r2SCAN+rVV10 shifted to the HSE06 gap predicts that rhombohedral HoTl₂RbCl₆ (space group R3, no. 146) has a refractive index at long wavelengths of 1.80, an electronic permittivity of 3.24, a refractive index at 589 nm of 1.84, a birefringence at long wavelengths of 0.028, a birefringence at 589 nm of 0.031 and a Abbe number of 29.
r2SCAN shifted to the HSE06 gap predicts that Rb2UO2F4 (space group C2/m) has a refractive index at long wavelengths of 1.58, an electronic permittivity of 2.48, a refractive index at 589 nm of 1.59, a birefringence at long wavelengths of 0.159, a birefringence at 589 nm of 0.165 and a Abbe number of 63.
r2SCAN+rVV10 shifted to the HSE06 gap gives triclinic C₁₂H₁₅NOS (space group P1̄, no. 2) a refractive index at long wavelengths of 1.85, an electronic permittivity of 3.41, a refractive index at 589 nm of 1.93, a birefringence at long wavelengths of 0.391, a birefringence at 589 nm of 0.494 and a Abbe number of 12.
r2SCAN+U shifted to the HSE06 gap gives PbMgFe2O6 (space group R3) a refractive index at long wavelengths of 2.28, an electronic permittivity of 5.19, a refractive index at 589 nm of 2.42, a birefringence at long wavelengths of 0.094, a birefringence at 589 nm of 0.117 and an onset of direct absorption at 1 per μm of 2.78 eV.
r2SCAN shifted to the HSE06 gap gives stannite-type GaZn₂CuS₄ a refractive index at long wavelengths of 2.41, an electronic permittivity of 5.78, a refractive index at 589 nm of 2.54, a birefringence at long wavelengths of 0.023, a birefringence at 589 nm of 0.030 and an onset of direct absorption at 1 per μm of 2.72 eV.
r2SCAN+rVV10 shifted to the HSE06 gap predicts that monoclinic Ba₄PNI₂ (space group P2/m, no. 10) has a refractive index at long wavelengths of 2.32, an electronic permittivity of 5.38, a refractive index at 589 nm of 2.62, a birefringence at long wavelengths of 0.029, a birefringence at 589 nm of 0.062 and an onset of direct absorption at 1 per μm of 1.98 eV.
r2SCAN shifted to the HSE06 gap gives orthorhombic CuP₃O₉ (space group P2₁2₁2₁, no. 19) a refractive index at long wavelengths of 1.89, an electronic permittivity of 3.56, a refractive index at 589 nm of 2.11, a birefringence at long wavelengths of 0.008, a birefringence at 589 nm of 0.028 and an onset of direct absorption at 1 per μm of 2.32 eV.
r2SCAN+rVV10 shifted to the HSE06 gap predicts that BaIn2As2 (space group P21/m) has a refractive index at long wavelengths of 3.50, an electronic permittivity of 12.3, a refractive index at 589 nm of 4.20, a birefringence at long wavelengths of 0.146, a birefringence at 589 nm of 0.402 and an onset of direct absorption at 1 per μm of 1.10 eV.
In the lab, CdCl2 (R-3m) shows a refractive index of 1.85 (at 589 nm, middle principal value). r2SCAN+rVV10 shifted to the HSE06 gap predicts that trigonal CdCl₂ (space group P3̄m1, no. 164) has a refractive index at long wavelengths of 1.85, an electronic permittivity of 3.41, a refractive index at 589 nm of 1.88, a birefringence at long wavelengths of 0.041, a birefringence at 589 nm of 0.043 and a Abbe number of 38.
r2SCAN+U shifted to the HSE06 gap gives orthorhombic CoYbRbO₃ (space group Cmcm, no. 63) a refractive index at long wavelengths of 1.77, an electronic permittivity of 3.15, a refractive index at 589 nm of 1.81, a birefringence at long wavelengths of 0.124, a birefringence at 589 nm of 0.142 and a Abbe number of 31.
r2SCAN+rVV10 shifted to the HSE06 gap predicts that C13H14N2O2S (space group P21) has a refractive index at long wavelengths of 1.77, an electronic permittivity of 3.15, a refractive index at 589 nm of 1.82, a birefringence at long wavelengths of 0.367, a birefringence at 589 nm of 0.428 and a Abbe number of 21.
r2SCAN+rVV10 shifted to the HSE06 gap gives orthorhombic C₁₂H₂₀Si₂ (space group C222₁, no. 20) a refractive index at long wavelengths of 1.69, an electronic permittivity of 2.86, a refractive index at 589 nm of 1.72, a birefringence at long wavelengths of 0.196, a birefringence at 589 nm of 0.215 and a Abbe number of 38.